| Formula | Symmetry | Method | Result |
|---|---|---|---|
| Co13Rh3 | P-6m2 | r²SCAN | states at the Fermi level 0.71 per eV per atom |
| NaAgSnBr₆ | P312, No. 149 | r2SCAN+rVV10 shifted to the HSE06 gap | refractive index at long wavelengths 1.96; electronic permittivity 3.85; refractive index at 589 nm 2.06; birefringence at long wavelengths 0.034; birefringence at 589 nm 0.053; onset of direct absorption at 1 per μm 2.36 eV |
| ScZr₂Co₂ | P4/mbm, No. 127 | r²SCAN | mean Bader charge (Sc) 1.18 e; mean Bader charge (Zr) 1.12 e; mean Bader charge (Co) -1.72 e |
| Ti4Co2Ga5 | P2/m | r²SCAN | resistivity times mean free path along worst axis 56.4 ×10⁻¹⁶ Ω m² |
| CrNbF₆ | I4/mmm, No. 139 | r2SCAN+U | quadrupole coupling size (Nb) 37.9 MHz; highest NQR line (Nb) 6.31 MHz |
| C₃H₁₅Cl₃MnNO₃P | P2₁, No. 4 | r2SCAN+rVV10 | electrons per atom (filled shells, C 2p) 3.4; band centre from the valence band top (filled shells, C 2p) -5.79 eV; electrons per atom (filled shells, P 3p) 1.6; band centre from the valence band top (filled shells, P 3p) -5.83 eV; electrons per atom (filled shells, O 2p) 5.0; band centre from the valence band top (filled shells, O 2p) -5.14 eV |
| Mn₂Co₄Ga₂C | I4/mmm, No. 139 | r²SCAN | absorption of a small sphere in water (400 to 700 nm) 12 μm²/μm³; absorption of a small sphere in water (700 to 1350 nm) 5.3 μm²/μm³ |
| Zr₂Ni₃Si | R3̄m, No. 166 | r²SCAN | theoretical band gap 0.00 eV |
| Ca2La3Bi3 | P63/mcm | r2SCAN+rVV10 | resistivity times mean free path along worst axis 80.4 ×10⁻¹⁶ Ω m²; spin polarisation of current 49 % |
| BaZn3Sn3 | R-3m | r²SCAN | electrons per atom (filled shells, Ba 5p) 6.0; band centre from the Fermi level (filled shells, Ba 5p) -13.99 eV; electrons per atom (filled shells, Zn 3d) 10; band centre from the Fermi level (filled shells, Zn 3d) -7.50 eV; electrons per atom (filled shells, Sn 5s) 1.7; band centre from the Fermi level (filled shells, Sn 5s) -6.77 eV |
| C₇H₁₃NO₈ | P2₁, No. 4 | r2SCAN+rVV10 | mean Bader charge (C) 0.93 e; mean Bader charge (H) 0.35 e; mean Bader charge (O) -1.24 e; mean Bader charge (N) -1.17 e |
| Sr₃Mn₂MoO₉ | P3̄m1, No. 164 | r2SCAN+U | interband ε2 (3 eV) 2.6; interband ε2 (5 eV) 2.8 |
| Cs₂Tl₂MgBr₆ | C2/m, No. 12 | r2SCAN+rVV10 | hole mass (along c) 1.0 m_e; hole mass (along b) 1.2 m_e; hole mass (normal to the bc plane) 3.4 m_e |
| Pd₅AuAs | P4/mmm, No. 123 | r²SCAN | bulk modulus 163 GPa |
| NbCoP | P21/m | r²SCAN | states at the Fermi level 0.61 per eV per atom |
| SrCoAl₂ | Cmcm, No. 63 | r²SCAN | field gradient Vzz (Sr) -7.97 ×10²¹ V/m²; field gradient's asymmetry (Sr) 0.81; quadrupole coupling size (Sr) 58.8 MHz; highest NQR line (Sr) 9.25 MHz; field gradient Vzz (Co) 3.69 ×10²¹ V/m²; field gradient's asymmetry (Co) 0.07 |